DFT results

Within ωB97M-V/SMD//B3LYP-D4 with 12 explicit outer waters plus a DLPNO-CCSD(T) correction found without them, the aqueous equilibrium [YCl(H2O)7]²⁺ ⇌ [YCl(OH)(H2O)6]⁺ + H⁺ (remark: the same calculation in ωB97M-V/SMD missed its lab check; the method's mean absolute error on like measurements is 1.9 log units; a species may have a lower form) is found to have an acid dissociation exponent at 25 °C of 9.5.